DFT results

We ran GGA-PBE on rock-salt CsBr [Fm$\bar{3}$m] and found that its atomic volume is 50 Å³/atom. When NaBiZr$_{2}$O$_{6}$ (sodium bismuth zirconium oxide) [P4/mmm] is calculated with WC, the ΔE$_{f}$ is -2.6 eV atom⁻¹. We ran MACE-MPA-0 (machine-learned potential) on Lu2YSc3O9 [P3m1] and found that its min. optical phonon freq. at Γ (imag. as negative) is 57.88 cm^-1. We ran GGA-PBE on CuZn4O5 [R3m] and found that its magnetization M is 0.1 Bohr magnetons per atom.